DFT results

compound  space group  case  method  remark  result
HfTiRu  Cmcm  -  DFT (r2SCAN)  -  E_f -0.5 eV/atom
Ag4 Au8 La1 Y1  No. 123  -  PET-OMAD-S (machine-learned potential)  -  E_f -0.4 eV/atom
Ga4 Ge1 Se7  No. 7  neutral gallium vacancy (site 1 of 4), 48-atom cell, μ_i = μ_i(pure element)  PET-OMat-S (machine-learned potential)  -  defect formation enthalpy ΔH_f 2.6 eV
Al3 As1 N2  No. 186  -  HSE03  -  mean density of states in a window of roughly ±0.4 eV centred on E_F 0.079 states/eV per atom
C1 N5 O2 Rb1  No. 1  silicon on the nitrogen site (site 4 of 5), on 1 of 20 sublattice sites  hybrid DFT (HSE06)  -  a 5.245 Å; b 6.872 Å; c lattice constant 9.407 Å; average of the 2 shortest interatomic distances from the doping site 1.590 Å; change in cell volume per atom 8.171 %
Ge1 Pt1 Zr2 (0 1 0) surface  No. 11  t_film = 7.8 Å  hybrid DFT (HSE06)  -  workfunction 3.8 eV
Cu5 Rh1 (0 1 0) surface  No. 12  t_film = 3.6 Å  DFT (r2SCAN)  -  mean nearest-neighbour distance 2.468 Å; height difference between the highest and lowest nuclei in the film 1.772 Å; shortest interatomic distance 2.461 Å
Te6 Ti1 Zr2  -  neutral tellurium vacancy (next to 2 Ti and 1 Zr) in a sheet, 27-atom cell, μ_i = μ_i(pure element)  hybrid DFT (HSE06)  doubtful: it includes the strain energy of another functional's geometry  defect formation enthalpy ΔH_f 2.2 eV